Simulation summary

LiTiRhPb (space group F-43m) was studied in PET-OMAD-S+D3(BJ) (machine-learned potential), where its lowest zone-center optical phonon frequency (negative if imaginary) equals 177.2 cm⁻¹. Within r2SCAN, Sr2CdSb2 (strontium cadmium antimonide) (space group Cmc21) (+1% uniaxial strain along [001]) is found to have a lowest zone-center optical phonon frequency (negative if imaginary) of 51.92 cm⁻¹.